monoclinic C<sub>2</sub>HfZr<sub>2</sub> (space group C2/m), spin-orbit: if heavy
functional: the Boltzmann equation for a metal (r2SCAN, scaled by Ziman's formula, with PBEsol's spin-orbit correction)
electrical resistivity due to phonon scattering at 77 K in the Ziman approximation, using r2SCAN with any correction for spin-orbit interaction: 2.01 μΩ-cm

hexagonal GaNV<sub>2</sub> (space group P6<sub>3</sub>/mmc)
functional: r²SCAN
net spin moment: 0.0 μ_B/atom

tetragonal Ag<sub>2</sub>HgSe<sub>4</sub>Si (space group I-4)
functional: r2SCAN+rVV10
formation energy: -0.3 eV per atom

GdCrB4 (space group Pbam)
functional: HSE06
calculated band gap E<sub>g</sub>: 0.0 eV

tetragonal Bi<sub>2</sub>OS<sub>2</sub> (space group P4/nmm)
functional: r2SCAN+rVV10
mass per unit volume: 7.62 g cm⁻³
E<sub>hull</sub> (compound itself excluded from the hull): -6 meV/atom
E<sub>coh</sub> per atom: 3.58 eV per atom

monoclinic Sn<sub>2</sub>Te<sub>5</sub> (space group C2/m)
functional: r2SCAN+rVV10
mass per unit volume: 5.93 g cm⁻³
E<sub>hull</sub> (compound itself excluded from the hull): 74 meV/atom
E<sub>coh</sub> per atom: 2.87 eV per atom

triclinic BiO<sub>4</sub>Zr (space group P-1)
functional: Meep, on r2SCAN with the gap of HSE06
flat-lens zone efficiency η under 633 nm illumination: 51.5 %

(1 0 2)-oriented orthorhombic CaSrTl surface (space group Pnma)
functional: r²SCAN
surface energy: 0.6 J/m²